Computed values

[rev-vdW-DF2] CH3O adsorbed on Mo(111), supercell area of 1.2 nm² (remark: the surface itself rearranges; a forced packing, past saturation): surface work function at 14.1 adsorbates/nm² = 3.33 eV, average QTAIM (Bader) charge per adsorbate at 14.1 nm⁻² = -0.59 e
[RPBE//r2SCAN+rVV10] formerly bare TiN(100) after exchanging 8.4 N per nm² for O at 2 O per N, 0.71 nm² supercell (remark: a rebuilt layer, which a real surface needn't reach): electronic work function = 3.45 eV, Φ(modified) − Φ(unmodified) = 0.82 eV
[RPBE//r2SCAN+rVV10] clean Ru(10-10) surface after uptake of 6.5 O atoms/nm², 0.92 nm² supercell (remark: r2SCAN+rVV10 missed its lab check on level shifts; r2SCAN+rVV10's magnetism here may be an artefact): electronic work function = 5.37 eV, Φ(modified) − Φ(unmodified) = 0.80 eV
[rev-vdW-DF2] an adlayer of PF3 on Al/Ni-terminated NiAl(110), 0.94 nm² cell: surface work function at 4.3 adsorbates/nm² = 5.24 eV, average QTAIM (Bader) charge per adsorbate at 4.3 nm⁻² = -0.08 e, surface work function at 5.3 adsorbates/nm² = 5.24 eV, average QTAIM (Bader) charge per adsorbate at 5.3 nm⁻² = -0.12 e
[rev-vdW-DF2] adlayer of Me-amd on Ni/Si-terminated NiSi(010) (axes b < a < c), 1.73 nm² cell, Me-amd: N,N'-dimethylacetamidinate: surface work function at 0.6 adsorbates/nm² = 3.98 eV, average QTAIM (Bader) charge per adsorbate at 0.6 nm⁻² = -0.87 e, surface work function at 1.2 adsorbates/nm² = 3.23 eV, average QTAIM (Bader) charge per adsorbate at 1.2 nm⁻² = -0.90 e, surface work function at 1.7 adsorbates/nm² = 2.65 eV, average QTAIM (Bader) charge per adsorbate at 1.7 nm⁻² = -0.93 e
[RPBE on rescaled r2SCAN geometries] TiAl (space group P4/mmm), free-standing 0.45 nm diameter [100] nanowire, indices of the four-atom cell, 4 atoms per repeat, as Al2Ti2 (remark: this method missed its lab check on elements' work functions): workfunction ϕ = 3.58 eV
[rev-vdW-DF2] an adlayer of atomic O on Si-terminated C54-TiSi2(111), 1.36 nm² cell (remark: the surface itself rearranges; lies above a mixture of thinner and denser layers in rev-vdW-DF2): surface work function at 8.8 adsorbates/nm² = 5.34 eV, average QTAIM (Bader) charge per adsorbate at 8.8 nm⁻² = -1.50 e, surface work function at 11.0 adsorbates/nm² = 5.50 eV, average QTAIM (Bader) charge per adsorbate at 11.0 nm⁻² = -1.50 e, surface work function at 13.2 adsorbates/nm² = 5.61 eV, average QTAIM (Bader) charge per adsorbate at 13.2 nm⁻² = -1.51 e
[rev-vdW-DF2] atomic F adlayer on Si-terminated hexagonal MoSi2(10-11), supercell area of 1.07 nm²: surface work function at 0.9 adsorbates/nm² = 5.27 eV, average QTAIM (Bader) charge per adsorbate at 0.9 nm⁻² = -0.88 e
[rev-vdW-DF2//r2SCAN+rVV10] clean Cu(110) surface after uptake of 11.2 O atoms/nm², 0.72 nm² supercell (remark: a rebuilt layer, which a real surface needn't reach; r2SCAN+rVV10 missed its lab check on level shifts; r2SCAN+rVV10's magnetism here may be an artefact): electronic work function = 5.05 eV, Φ(modified) − Φ(unmodified) = 0.32 eV
[r2SCAN meta-GGA] cobalt disilicide (CoSi2) (space group Fm-3m), free-standing (100) slab, 1.77 nm thick,, 13-layer slab, Si-terminated on both sides (remark: this method missed its lab check on elements' work functions): workfunction ϕ = 4.81 eV
[rev-vdW-DF2//r2SCAN+rVV10] initially bare Al(110), after adsorbing 8.9 H per nm², 0.90 nm² cell (remark: a rebuilt layer, which a real surface needn't reach; r2SCAN+rVV10 missed its lab check on level shifts): electronic work function = 4.78 eV, Φ(modified) − Φ(unmodified) = 0.52 eV
[PBEsol on rescaled r2SCAN geometries] iridium (Ir) (space group Fm-3m), free-standing (100) slab, 1.16 nm thick,, 6 layers of atoms, upper face decorated with ordered hydrogen adatoms at an areal density of 6.7 nm⁻² (remark: this method missed its lab check on elements' work functions): work function Φ averaged over both faces = 5.65 eV